DFT results

Q: What does r2SCAN give for Ti2NbRu3(101) (No. 123) (8.7 Å film)?
A: The work function is 3.81 eV.

Task: estimate the HISS result for Ni2AlP(001) (No. 14) (7.8 Å film).
Answer: work function 4.83 eV

Task: estimate the PBEsol result for Y6GaSb2(10-10) (No. 189) (14.1 Å film).
Answer: work function 3.16 eV

Task: estimate the WC result for a (100) film of Y3Sc7 (about 8 Å thick ({110} on the underlying cubic axes)).
Answer: work function 3.09 eV

Task: estimate the r2SCAN result for face-centered cubic rhodium(001) (5.7 Å film).
Answer: work function 4.93 eV
Experiment gives Rh (fcc, Fm-3m) a work function of 4.8 eV (photoelectric).

Task: estimate the r2SCAN result for the (110) surface of Hf2Se3 (P21/m) (12.7 Å film) (remark: doubtful: the cell's symmetry or starting geometry may have kept it from a lower structure).
Answer: work function 3.39 eV

Q: What does HSE06 give for a (100) film of HfMo2Ga2 (about 10 Å thick (on the ordered crystal's own axes), with In for the outermost Ga)?
A: The work function is 4.33 eV.

Task: estimate the PBEsol result for ScFe6Ge6(10-11) (No. 191) (11.3 Å film) (remark: not the ground state).
Answer: work function 4.65 eV